Calculated properties

## DyAlGe in Cmcm, No. 63
r²SCAN results
ħω_p: 4.18 eV
square root of the mean-square Fermi velocity: 7.12 ×10⁵ m/s
electrical resistivity times electron MFP: 21.1 ×10⁻¹⁶ Ω m²
minimum plasma energy ħω_p: 3.40 eV
ω_p,max: 4.75 eV
resistivity–mean free path product along the best axis: 15.5 ×10⁻¹⁶ Ω m²